diamond cubic Si (Fd-3m), Bi on Si's site, charge 0, spin 1/2, about Td symmetry, nucleus: Bi with 4 Si at 2.63 Å, part of the defect, 2.63 Å from the atom with the most spin by HSE06 (remark: the cell is far too small for this state; the isotropic part lacks core polarization) -> principal ²⁰⁹Bi hyperfine value (smallest in size) 3286 MHz, principal ²⁰⁹Bi hyperfine value (middle in size) 3286 MHz, principal ²⁰⁹Bi hyperfine value (largest in size) 3286 MHz